Simulation summary

Compound, Space group, System, Method, Remark, Result, measured
K4RuF6, R-3c, -, r²SCAN, -, net magnetic moment μ 0.00 Bohr magnetons per atom, -
YAuH2, P4/nmm, -, PBEsol, -, bulk modulus K 104 GPa, -
Ti2Ru4BeSi, I41/amd, (211) surface plane, r²SCAN, -, work function 4.01 eV, -
Cu3Pt6SiB3S14, P2221, (101) surface plane, PBEsol, may be polar, γ_surf 0.90 J/m^2, -
Na6SrBi2Mg2HgO12, P2, -, r²SCAN, -, shear modulus of elasticity 46.8 GPa; elastic modulus 119 GPa, -
GeSb2, P-3m1, -, r2SCAN+rVV10, -, shear modulus of elasticity 37 GPa; elastic modulus 93 GPa, -
Hf3BeB5, P-62m, -, PBEsol, -, V/N 10.1 Å^3/atom, -
ScNbO4, P21212, -, r²SCAN, -, electronic contribution to the dielectric constant from r2SCAN 5.40, -
Mg11HgAs8, C2, -, r2SCANh, -, formation energy from the elements -0.73 eV/atom, -
Au2Zn3, Fdd2, -, r2SCAN+rVV10, -, "maximum directional plasma frequency ωp,max 6.56 eV", -
SiC, Pa-3, -, r2SCANh, -, static εr 13.8, "SiC (α, P63mc): static permittivity 9.7 (static (0 Hz))"
YTa2O5N, Pc, "gap: HSE06, wavelength: 589, thickness: 500", "r2SCAN with independent particles and HSE06's gap, at 589 nm", -, real part of the refractive index at 589 nm (provided the direct gap exceeds the photon energy) 2.31; Δn at 589 nm (for hν < direct Eg) 0.019, -